DFT results

formula	space group	case	method	theoretical band gap [eV]
Sn$_4$AgAuPd$_2$	P$\bar{3}$m1	ε_[0001] = +1.5%, uniaxial	r2SCAN meta-GGA	0.00
NbZrHfN$_3$	P3m1	-	HSE06 hybrid DFT	0.00